Compound & Case & Theory & Remark & Result \\
\hline
gaseous MoF5(OH) & name: pentafluoro(hydroxo)molybdenum & PBE0-D3(BJ)//ωB97X-D3(BJ) & not checked against measurements & first vertical ionization energy 13.52 eV; AIE 11.69 eV; vertical electron affinity EA_v 3.00 eV; electron affinity (adiabatic) 3.65 eV; VDE (anion) 4.21 eV \\
gaseous In(OH2) & name: aquaindium & PBE0-D3(BJ)//ωB97X-D3(BJ) & not checked against measurements & first vertical ionization energy 5.10 eV; AIE 5.07 eV; adiabatic electron affinity (optimised anion fragmented but still loosely held together) 0.61 eV; anion VDE (anion is a weakly bound complex of fragments) 0.70 eV \\
gaseous NBr2 & name: nitrogen dibromide & ωB97M-V//ωB97X-D3(BJ) & not checked against measurements & first vertical ionization energy 9.78 eV; AIE 9.59 eV; vertical electron affinity EA_v 1.85 eV; adiabatic electron affinity (optimised anion fragmented but still loosely held together) 2.31 eV; anion VDE (anion is a weakly bound complex of fragments) 3.83 eV \\
gaseous MnCpF & name: (cyclopentadienyl)fluoromanganese & ωB97M-V//ωB97X-D3(BJ) & not checked against measurements; spin-contaminated & first vertical ionization energy 8.44 eV \\
gaseous Co(NO) & name: nitrosylcobalt & PBE0-D3(BJ)//ωB97X-D3(BJ) & a ground state's spin is unsure; lacks the spin-orbit correction; a species has a lower electronic state than the one used; not a one-electron transition, so may not be a spectrum's first strong band & first vertical ionization energy 8.15 eV \\
gaseous RuCp & name: (cyclopentadienyl)ruthenium & PBE0-D3(BJ)//ωB97X-D3(BJ) & - & first vertical ionization energy 5.76 eV \\
gaseous GeHMeCl & name: chlorohydrido(methyl)germanium & B2GP-PLYP-D3(BJ)//ωB97X-D3(BJ) & not checked against measurements & first vertical ionization energy 8.41 eV; AIE 7.37 eV; vertical electron affinity EA_v 1.25 eV; electron affinity (adiabatic) 2.07 eV; VDE (anion) 2.69 eV \\
gaseous BH(NH2) & name: amidohydridoboron & PBE0-D3(BJ)//ωB97X-D3(BJ) & not checked against measurements & first vertical ionization energy 8.19 eV; AIE 7.04 eV \\
gaseous SnH2(thf) & name: dihydrido(tetrahydrofuran)tin & r2SCAN-D4//ωB97X-D3(BJ) & not checked against measurements & first vertical ionization energy 7.60 eV; adiabatic IE to a weakly bound cationic complex of fragments 6.68 eV; adiabatic electron affinity (optimised anion fragmented but still loosely held together) 0.88 eV; anion VDE (anion is a weakly bound complex of fragments) 1.58 eV \\
gaseous SiCl2(SH) & name: dichloro(sulfanyl)silicon & PBE0-D3(BJ)//ωB97X-D3(BJ) & not checked against measurements & first vertical ionization energy 8.64 eV; AIE 7.47 eV; vertical electron affinity EA_v 1.61 eV; electron affinity (adiabatic) 2.55 eV; VDE (anion) 3.43 eV \\
gaseous GaEt3 & name: triethylgallium (TEGa) & ωB97M-V//ωB97X-D3(BJ) & - & first vertical ionization energy 8.84 eV \\
gaseous Rh(OAc)3 & name: tris(acetato)rhodium & B2GP-PLYP-D3(BJ)//ωB97X-D3(BJ) & not checked against measurements & first vertical ionization energy 8.75 eV; AIE 8.61 eV; vertical electron affinity EA_v 0.27 eV; electron affinity (adiabatic) 1.93 eV; VDE (anion) 3.74 eV \\
gaseous Sn(SiH3)4 & name: tetrakis(silyl)tin & PBE0-D3(BJ)//ωB97X-D3(BJ) & not checked against measurements & first vertical ionization energy 9.06 eV; AIE 8.28 eV; electron affinity (adiabatic) 0.63 eV; VDE (anion) 1.79 eV \\
gaseous TaCl4(OAc) & name: (acetato)tetrachlorotantalum & r2SCAN-D4//ωB97X-D3(BJ) & not checked against measurements & first vertical ionization energy 10.27 eV; AIE 9.78 eV; vertical electron affinity EA_v 1.90 eV; electron affinity (adiabatic) 2.14 eV; VDE (anion) 2.41 eV \\
gaseous Co(CO)2 & name: dicarbonylcobalt & PBE0-D3(BJ)//ωB97X-D3(BJ) & - & first vertical ionization energy 7.03 eV; AIE 6.86 eV \\
gaseous SnMeBr & name: bromo(methyl)tin & CCSD(T)//ωB97X-D3(BJ) & not checked against measurements & first vertical ionization energy 8.76 eV; AIE 8.50 eV; vertical electron affinity EA_v 1.11 eV; electron affinity (adiabatic) 1.28 eV; VDE (anion) 1.36 eV \\